ordered Sn0.5Ge0.5HfO4 (Cmm2, no. 35), pressurized to 8 GPa; PBE; mh* (harmonic average over directions): 1.853 m_e